{"formula": "Bi in place of N at the interface of In0.25Ga0.75N on GaN(0001)", "case": "2.85×10¹⁴ per cm²", "xc": "DFT-HSE06", "dopant energy on the N sublattice deep inside GaN, relative to the primary interface site [eV]": 0.66, "ΔE vs. main interface site (N site, In₀.₂₅Ga₀.₇₅N atomic layer 1) [eV]": 0.00, "dopant energy on the N sublattice deep inside In₀.₂₅Ga₀.₇₅N, relative to the primary interface site [eV]": 0.07}